| Crystal | Symmetry | System | Functional | Result |
|---|---|---|---|---|
| monoclinic Bi2 Mo1 O6 | C2/m | - | PBEsol | energy of formation -1.70 eV per atom |
| rhombohedral Al2 Co1 Ti1 | R3m | (11-20) slab, slab thickness = 7.1 Å | PBEsol | surface energy 1.50 J/m² |
| monoclinic Mo1 S4 W1 | Pc | 2D form, number of layers: 1 | HSE06+D3 | mean electron mass 0.36 electron masses |
| orthorhombic Au3 In2 Pd3 | Pmmm | - | BLYP | density of states within about 0.4 eV of the Fermi level 0.324 states/eV per atom |